We ran the Bethe-Salpeter equation (on r²SCAN's bands, from G0W0's gap) on calcium dioxide [C2/c] (gap: G0W0) and found that its calculated photon energy of the first bright exciton (counted from G0W0's gap) is 6.16 eV. We ran the Bethe-Salpeter equation (on r²SCAN's bands, from G0W0's gap) on ordered Hf$_{0.5}$Ti$_{0.5}$O$_2$ [I$\bar{4}$m2] (gap: G0W0) and found that its calculated photon energy of the first bright exciton (counted from G0W0's gap) is 3.81 eV. We ran the Bethe-Salpeter equation (on r²SCAN's bands, from G0W0's gap) on Dy$_2$ScAlO$_6$ [P2$_1$/c] (gap: G0W0) (remark: 4f levels left out) and found that its calculated photon energy of the first bright exciton (counted from G0W0's gap) is 6.65 eV. When NH$_4$Na$_2$Tl$_3$Be$_2$InAlF$_{14}$ [P1] (gap: G0W0) is calculated with the Bethe-Salpeter equation (on r²SCAN's bands, from G0W0's gap), the calculated photon energy of the first bright exciton (counted from G0W0's gap) is 5.83 eV. When Al6(C3H8N6)F20·2H2O [P1] (gap: G0W0) is calculated with the Bethe-Salpeter equation (on r²SCAN's bands, from G0W0's gap), the calculated photon energy of the first bright exciton (counted from G0W0's gap) is 6.52 eV. When BaTeF$_6$ [P2$_1$/c] is calculated with the Bethe-Salpeter equation (on r²SCAN's bands, from G0W0's gap), the calculated photon energy of the first bright exciton (counted from G0W0's gap) is 6.66 eV. We ran the Bethe-Salpeter equation (on r²SCAN's bands, from G0W0's gap) on (C2H6)(CH4)(HCl)2(PCl2F) [P1] and found that its calculated photon energy of the first bright exciton (counted from G0W0's gap) is 5.77 eV. When Rb$_2$Er(SeO$_3$)F$_3$ [R3m] (gap: G0W0) is calculated with the Bethe-Salpeter equation (on r²SCAN's bands, from G0W0's gap) (remark: 4f levels left out), the calculated photon energy of the first bright exciton (counted from G0W0's gap) is 6.35 eV. We ran the Bethe-Salpeter equation (on r²SCAN's bands, from G0W0's gap) on BaSbO$_3$ [Fm$\bar{3}$m] (gap: G0W0) and found that its calculated photon energy of the first bright exciton (counted from G0W0's gap) is 2.81 eV.